First-principles data

r2SCAN predicts that a (101) film of Ti3Ir2Pt (about 11 Å thick ({301} on the underlying tetragonal axes)) has a calculated band gap Eg of 0.00 eV. HISS predicts that the (010) surface of InGaB2As4 [P1] (5.5 Å film) has a calculated Eg (direct) of 0.680 eV. LDA gives Cs₆Na₃Ir₃O₂Cl₁₆ [P1̄] (distant dopant pair) (remark: doubtful: it includes the strain energy of another functional's geometry) a pair interaction energy (negative = attractive) of -0.105 eV. PBEsol gives U₂Fe₂Sn [P4/mbm] (remark: doubtful: the average over energy may be far from the value at the Fermi level itself, and can even change the other way) a DOS within ~0.4 eV of EF of 1.439 states/eV per atom. r2SCAN+D3(BJ) gives a neutral Cu interstitial in KH3Cu2S2O10 [C2/m] (36-atom cell, from the pure elements) a formation enthalpy of 1.80 eV. r2SCAN predicts that a W-for-Mg substitution (W(Mg)) in bridgmanite (MgSiO₃) [Pnma] (on 1 of 8 sublattice sites) (remark: doubtful: two programs disagree under PBEsol) has a largest atomic spin magnetic moment of 1.082 Bohr magnetons. HSE06+D3(BJ) gives neutral Se on the S site (Se(S)) (site 5 of 5) in HfSn₃S₅Se₃ [Pm] (36-atom simulation cell, with respect to the elemental phases) (remark: doubtful: it includes the strain energy of another functional's geometry) a formation enthalpy of 0.23 eV. r2SCAN+D3(BJ) gives a Ru₃RhPt₂(112̄0) slab [P3m1] (6.8 Å slab) a DOS within ~0.2 eV of EF of 1.338 states/eV per atom. MACE-MPA-0 (machine-learned potential) gives an YCuSTe(010) slab [P2₁/c] (11.0 Å slab) a surface energy per unit area of 0.66 J m⁻². HSE06 gives a neutral N vacancy (V(N)) (site 4 of 4) in ordered Y₃Sc₀.₅Ga₀.₅N₄ [R3̄m] (48-atom simulation cell, with respect to the elemental phases) (remark: doubtful: it includes the strain energy of another functional's geometry) a formation enthalpy of 3.71 eV. LDA gives a Mo-for-Zr substitution (Mo(Zr)) in Sc₃ZrSn₂N₂ [P3m1] (on 1 of 4 sublattice sites) (remark: doubtful: it includes the strain energy of another functional's geometry) a substitution energy E_sub of 2.41 eV. PBEsol gives a Ti-for-Al substitution (Ti(Al)) in Heusler NbRu₂Al (on 1 of 8 sublattice sites) a DOS within ~0.4 eV of EF of 0.211 states/eV per atom.